- Cl2 Cs3 I5 Sn2 (I4/mmm): r2SCAN+rVV10 Bader volume averaged over Cs sites 43.3 Å3, Bader volume averaged over Sn sites 23.1 Å3, Bader volume averaged over I sites 52.2 Å3, Bader volume averaged over Cl sites 40.8 Å3
- YCrB4-type TmAlB4: DFT (r2SCAN) single-crystal elastic constant C44 107 GPa, single-crystal elastic constant C55 107 GPa, single-crystal elastic constant C66 232 GPa